Crystal; Space group; Functional; Volume [Å³/atom]
Mg2PbP2; P-3m1; r2SCAN meta-GGA; 22.7
orthorhombic Ca2Pt3Si5; Ibam; r2SCAN meta-GGA; 17.2